First-principles data

| compound | symmetry | case | theory | superconducting temperature with 0.05 electrons per atom in r2SCAN [K] | superconducting temperature by anisotropic theory with 0.05 electrons per atom in r2SCAN [K] | electron-phonon coupling λ with 0.05 electrons per atom in r2SCAN | logarithmic mean energy of the phonons that couple with 0.05 electrons per atom in r2SCAN [meV] |
|---|---|---|---|---|---|---|---|
| rhombohedral B1 S1 | R3m | carriers: electrons, per-atom: 0.05 | r2SCAN | 25.8 | 26.4 | 0.90 | 36.3 |